First-principles data

* aqueous-phase Si-O bond scission by H3PO4 in the SiGe oxide model cluster SiF3-OGe(OH)3, 3 further explicit waters, etchant at 1 mol/L, associative path: ωB97M-V/C-PCM//B3LYP-D4 (remark: this method missed its lab check) G_rel of the reactant complex (RC) at 25 °C, with the infinitely separated reactants set to zero 14.2 kJ/mol, Gibbs free energy at 25 °C of adduct intermediate Int1 referenced to the infinitely separated reactants 15.4 kJ/mol, ΔG_TS2 relative to the free reactants (Si-O bond forming, T = 25 °C) 27.8 kJ/mol, ΔG of the second intermediate vs. separated reactants (adduct, 25 °C) 14.1 kJ/mol, relative Gibbs energy of the third transition state (hydrogen transfer, 25 °C, separated reactants = 0) 34.9 kJ/mol, free energy of adduct intermediate IM3 with respect to the isolated reactants at 25 °C 24.3 kJ/mol
* Sc2Os5B4 in Pbam, r2SCAN structure, axes c < a < b: r²SCAN + spin-orbit coupling areal ballistic conductance for transport normal to the (001) plane 0.145 ×10¹⁵ S/m², areal ballistic conductance for transport normal to the (100) plane 0.0966 ×10¹⁵ S/m², areal ballistic conductance for transport normal to the (010) plane 0.160 ×10¹⁵ S/m², areal ballistic conductance for transport normal to the (110) plane 0.128 ×10¹⁵ S/m², areal ballistic conductance for transport normal to the (101) plane 0.140 ×10¹⁵ S/m², areal ballistic conductance for transport normal to the (011) plane 0.148 ×10¹⁵ S/m²
* W-site Bi in free-standing 2H-WS2 single layer: r²SCAN+rVV10 (remark: a lower bound, as the guest's own compounds aren't counted; not checked against measurements) formation energy of the neutral defect (W-rich, Bi from solid Bi) 6.46 eV, formation energy of the neutral defect (S-rich, Bi from solid Bi) 3.91 eV
* Si3Ge (P-4m2 phase) in which phosphorus substitutes for 6.25% of the germanium (7.5×10²⁰ P atoms per cubic centimeter), ordered alloy, periodic array of neutral dopants, at the undoped r2SCAN lattice, no spin-orbit coupling: DFT-r2SCAN (remark: the same calculation in HSE06 missed its lab check; the sampled k-points may miss some valleys) m*e,opt of the undoped host at matched carrier density with jellium compensation 0.444 m₀, unscreened plasma energy ħω_p of the undoped host at the same electron density in jellium 1.53 eV
* interstitial C at the Σ3 (111)[1-10] symmetric tilt grain boundary in fluorite NiSi2, one solute atom per 0.88 nm²: RPBE (remark: not checked against measurements) ΔW_sep per solute atom (Rice-Wang), solute at the most stable site of either fracture surface, negative for embrittlement -0.22 eV
* ruthenium metal in P6_3/mmc, hexagonal, C–vacancy complex: r²SCAN+rVV10 on rescaled r²SCAN geometries (remark: not checked against measurements) common logarithm of the vacancy content per matrix atom that puts half of the C in C–vacancy complexes at 100 °C -14.6, common logarithm of the vacancy content per matrix atom that puts half of the C in C–vacancy complexes at 400 °C -8.5, common logarithm of the vacancy content per matrix atom that puts half of the C in C–vacancy complexes at 800 °C -5.7
* the reaction Al(hfac)(CH3)2* → Al(hfac)(CH3)* + CH3* on Al-terminated θ-CuAl2(001), hfac: hexafluoroacetylacetonate: harmonic transition-state theory on optB88-vdW//rev-vdW-DF2 (remark: the same calculation in rev-vdW-DF2 missed its lab check on barriers; the barrier may be too low, as DFT didn't follow the whole path) log10(kf/s⁻¹) at 200 °C 6.6, log10(kf/s⁻¹) at 300 °C 7.7, log10(kf/s⁻¹) at 400 °C 8.4, log10 of the backward rate constant in site⁻¹ s⁻¹ at 300 °C and unit coverages 3.6, log10 of the reactive sticking coefficient at 300 °C 0.0
* amorphous InGaZnO4 with 6.9 OH groups/nm², C atom (bonded to 3 H and C; one of 4 alike) of intact adsorbed Si(OEt)4, coverage 0.86 per nm²: r²SCAN ΔSCF on r²SCAN+rVV10 geometries (remark: its lab check passed, but had no case like this; one small patch, and a learned potential made the glass; the surface is metastable, as it has a lower form; partly dissociated, with a bond stretched by over 18%; a bond of the surface opens) C 1s core-level binding energy (CLBE, from the surface's pre-adsorption vacuum level, aligned to one measured peak) 289.44 eV
* Al in Fm-3m, Ti-N pair (Ti on Al's site and interstitial N), 108-site supercell, 3.51 Å apart, sharing 2 host neighbours, N beside 4 Al: DFT-r2SCAN relaxation volume change ΔV_rel on pairing 0.8 Å³, max. displacement of a matrix atom 0.20 angstrom, partial charge on titanium from Bader analysis 0.89 e, minimum Ti-Al distance 2.76 angstrom, off-centre shift of titanium relative to its lattice site 0.10 angstrom, partial charge on nitrogen from Bader analysis -2.46 e
* SiH3(NiPr2) on mono-H-terminated Si(100)-(2×1), both dimer atoms carrying one H each, coverage 0.85 per nm², intact: r²SCAN+rVV10 nearest nonbonded approach of adsorbate Si to surface H 2.69 angstrom
* gaseous ZrCpMe2, name: (cyclopentadienyl)dimethylzirconium: ωB97M-V//ωB97X-D3(BJ) (remark: a ground state's spin is unsure) anion energy change on optimisation from the neutral molecule's geometry -0.06 eV
* adsorbate-free Cu(111), surface Cu atom (bonded to 9 Cu, and to Cl of the adsorbate; 0.1 Å above the adsorbate-free surface's top heavy atom; one of 2 alike) beside intact adsorbed SbCl3, coverage 1.14 per nm²: r²SCAN ΔSCF on r²SCAN+rVV10 geometries (remark: its lab check passed, but had no case like this; at best metastable, as a reacted form is lower) Cu 2p3/2 BE (vs. EF, one-point calibration to experiment) 932.65 eV, EB(Cu 2p3/2) − EB(substrate Cu 2p3/2) -0.15 eV, initial-state contribution to the substrate-referenced copper 2p3/2 binding-energy shift -0.24 eV, Cu 2p3/2 final-state shift vs. the substrate line 0.09 eV
* gas-phase reaction [Sc(iPr)3]2 → 2 Sc(iPr)3: r²SCAN-D4//PBE0-D3(BJ) (remark: not checked against measurements) 298 K dissociation enthalpy 173.9 kJ/mol
* wurtzite GaN with Li on 4.17% of the cation sites and Zr on 8.33% of the cation sites, stress-free, one quasi-random Ga42Zr4Li2N48 cell: DFT-HSE06 (remark: not checked against measurements) vL along c at constant D 7.59 km/s
* zirconium diboride in P6/mmm, hexagonal, AlB2-type structure, in shear on (10-10) along [-12-10], other stresses relaxed: DFT-r2SCAN effective elastic constant of the slowest sound wave at shear strain γ = 17.5% 4.8 GPa
* Mn-decorated Σ5 (210)[001] symmetric tilt GB in face-centred cubic Rh, substituting for Rh, 3.1 solute atoms per nm²: r²SCAN + Landauer transport (remark: this method missed its lab check on pure metals' clean boundaries; what a magnetic solute adds depends strongly on the functional; may not be converged) solute-induced increase in specific grain boundary resistance 0.124 fΩ m², resistance-area product 0.433 fΩ m², average electron reflection coefficient 50.5 %, Landauer conductance per unit area 1.166 ×10¹⁵ S/m²